Q: What does MACE-MPA-0 (machine-learned potential) give for HI2K (space group #140)?
A: The formation energy is -0.89 eV atom⁻¹.

Q: What does r2SCAN meta-GGA give for a neutral C vacancy defect (VC) in CNiPtY2 (space group #123) (pure-element reservoirs, 30-atom supercell)?
A: The defect formation energy is 1.04 eV.

Q: What does SCAN give for B2 RuV (space group #221)?
A: The average DOS within approximately ±0.4 eV of the Fermi level is 1.472 states/eV per atom.

Task: estimate the r2SCAN meta-GGA result for Heusler Pd2SnTi.
Answer: average DOS within approximately ±0.2 eV of the Fermi level 0.579 states/eV per atom and mean Fermi speed 3.711 10⁵ m/s

Q: What does DFT (PBEsol) give for the (010) face of CoNiSi2Ti2 (space group #26) (d_slab = 20.7 Å)?
A: The computed bandgap is 0.00 eV.

Task: estimate the r2SCAN meta-GGA result for the (11-20) face of C2Hf2NZr (space group #156) (d_slab = 9.8 Å).
Answer: average DOS within approximately ±0.2 eV of the Fermi level 0.284 states/eV per atom

Q: What does r2SCAN meta-GGA give for a Ni atom occupying a Pd lattice site (NiPd) (site 2 of 4) in Pd9WZn2 (space group #123) (1 out of 36)?
A: The substitution energy E_sub is 0.38 eV.

Task: estimate the MACE-MPA-0+D3(BJ) (machine-learned potential) result for the (11-20) face of chromium dinitride (CrN2) (space group #187) (d_slab = 8.0 Å).
Answer: surface energy 2.78 J/m^2

Task: estimate the r²SCAN0 result for chalcopyrite AgGaS2 (space group I-42d).
Answer: computed largest E_g near the Fermi energy 3.316 eV and computed ε(lowest unoccupied) − ε(highest occupied) 3.316 eV
In experiments on it, the band gap is 2.62 eV (298 K).

Q: What does HSE06@PBE give for matlockite-type BaClF (space group #129)?
A: The computed largest E_g near the Fermi energy is 6.861 eV and the computed ε(lowest unoccupied) − ε(highest occupied) is 6.861 eV.

Q: What does MACE-MPA-0 (machine-learned potential) give for a neutral Pt vacancy defect (VPt) in FePtSb2Zr2 (space group #122) (pure-element reservoirs, 24-atom supercell)?
A: The defect formation energy is 2.28 eV.

Q: What does SG4 give for a two-dimensional crystal of Mo3S2Se3Te (space group #8) (2-layer stack) (remark: doubtful)?
A: The EA is 3.48 eV.

Task: estimate the MEAM (force field) result for MnFe5Ni6 (space group C2/m) (remark: without LO-TO splitting).
Answer: highest phonon wavenumber at q = 0 (without LO–TO splitting) 280 cm⁻¹

Task: estimate the vdW-DF-cx result for Ga2InN3Ti9 (space group #164) (remark: doubtful: it includes the strain energy of another functional's geometry).
Answer: mixing energy relative to Ti3InN and Ti3GaN in the Pm-3m structure 3.607 meV/atom

Task: estimate the r2SCAN meta-GGA result for a Br atom occupying a S lattice site (BrS) (next to 3 Mg and 3 Pb) in Mg2Pb3S3Se2 (space group #12) (1 out of 9).
Answer: a-axis length 7.056 Å, unit cell dimension b 4.010 Å, cell parameter along the c axis 17.46 Å, average distance from the dopant site to its 6 nearest neighbors 3.066 Å and change in cell volume per atom 1.783 %

Q: What does DFT-LDA give for a (10-10) film of BaRh2In (about 12 Å thick (on the ordered crystal's own axes), with Co for the outermost Rh)?
A: The net magnetization is 0.22 μ_B/atom.

Task: estimate the r2SCAN meta-GGA result for neutral antisite Pt on the Si sublattice (PtSi) (site 2 of 2) in LaPt4Si4Th (space group #12) (pure-element reservoirs, 30-atom supercell).
Answer: defect formation energy -0.10 eV

Q: What does LDA+U give for the (101) surface of MnFe2F8 (space group I-42m) (8.7 Å film) (remark: not the ground state)?
A: The ionization energy is 8.67 eV.

Q: What does PBEsol+DMFT give for La2NiGa6 (space group Fm-3m)?
A: The maximum long-time d-shell magnetic moment in the paramagnetic phase is 0.036 μ_B, the max. instantaneous d moment is 1.000 μ_B and the quasiparticle mass enhancement is 1.054.

Q: What does r2SCAN meta-GGA give for a neutral W vacancy defect (VW) (next to 4 Mo and 4 Ta) in Mo3TaW4 (space group #47) (pure-element reservoirs, 32-atom supercell)?
A: The defect formation energy is 3.43 eV.

Q: What does HSE06 hybrid DFT give for an In atom occupying a Cd lattice site (InCd) in Cd2Th (space group #191) (16.7% In doping)?
A: The average DOS within approximately ±0.4 eV of the Fermi level is 0.619 states/eV per atom.

Task: estimate the SG4 result for VW2GeSi5 (space group Fmm2).
Answer: average DOS within approximately ±0.2 eV of the Fermi level 0.325 states/eV per atom

Task: estimate the PBEsol+DMFT result for Al3FeIr4 (space group #123).
Answer: maximum long-time d-shell magnetic moment in the paramagnetic phase 2.924 μ_B and max. instantaneous d moment 3.055 μ_B

Q: What does MACE-MPA-0 (machine-learned potential) give for FeNb5 (space group #65)?
A: The formation energy is 0.01 eV atom⁻¹.